r²SCAN run on CsNaHfF6 (space group F-43m, #216) finished: static dielectric constant κ = 5.2
r²SCAN run on Tl2Te2Se (space group Pnma, #62) finished: static dielectric constant κ = 37.4
r2SCAN+rVV10 run on NbSe2I2 (space group C2/m) finished: static dielectric constant κ = 7.6
HSE06 run on NaTa(BO3)2 (space group P-3) finished: static dielectric constant κ = 7.6